| crystal | symmetry | system | theory | result |
|---|---|---|---|---|
| CdZnTe2 | No. 31 | - | r²SCAN | calculated band gap 1.37 eV |
| alpha-Sr3P2O8 | R-3m | -1% uniaxial strain along [11-20] | r²SCAN | calculated direct band gap 6.591 eV |
| NbTiO4 | No. 65 | - | PET-OMat-S (machine-learned potential) | lowest zone-center optical phonon frequency (negative if imaginary) 81.39 cm-1 |
| InBP2 | No. 160 | biaxially strained by -1.2% in the (0001) plane | GGA-PBE | V/N 18.2 Å^3/atom |
| TiWAl | P-6m2 | - | GGA-PBE | DOS at the Fermi level 0.448 states/eV per atom; ⟨v_F⟩ 5.054 10⁵ m/s |
| MgZnO2 | No. 123 | uniaxial strain ∥ [110]: -0.8% | GGA-PBEsol | total energy per atom referenced to zero strain 0.490 meV atom⁻¹; σ_uniaxial (tensile > 0) -1.625 GPa |
| Zn3SSe2 | No. 71 | - | r²SCAN | volumetric mass density 5.951 g/cm³; mean nearest-neighbour distance 2.573 Å; unit-cell parameter a 3.688 Å; b lattice parameter 5.246 Å; unit cell dimension c 11.14 Å; mean distance d_avg of the 6 nearest atoms from the Zn site 2.620 Å |
| Cu2AgAl | No. 225 | - | EAM (force field) | stiffness matrix element C11 86.25 GPa; stiffness matrix element C12 110.1 GPa; stiffness matrix element C44 49.46 GPa |